Computed values

r2SCAN gives RuLiCs2O4 [No. 36] a formation energy of -1.53 eV per atom. r2SCAN predicts that NaCrTe [P4/nmm] has a formation energy of -0.59 eV per atom.